First-principles data

formula	system	functional	remark	O K-edge σ_abs at peak 1 of 3 [Mb]	oxygen K-edge photoabsorption cross section at peak 2 of 3 [Mb]	O K-edge XANES intensity at the top of peak 3 of 3 (as a cross section) [Mb]
reduced-density amorphous InGaZnO4 (ρ = 5.24 g cm⁻³)	O atom (neighbours Ga at 1.79 Å (which has 4 O), Zn at 1.91 Å (4 O), Zn at 1.96 Å (4 O)), sample 1, generated by quenching, no defect introduced, smeared by 1 eV, energy axis anchored to the peak position measured for ZnO	r²SCAN with a full core hole	not checked against measurements; a learned potential made the glass	1.05	1.11	0.35